DFT results

Within DFT-PBEsol, EuCuTeF (P4/nmm) is found to have a lattice constant a of 4.145 Å, a lattice constant c of 8.969 Å, a density of 7.804 g/cm³ and a mean distance to the nearest neighbour of 2.559 Å.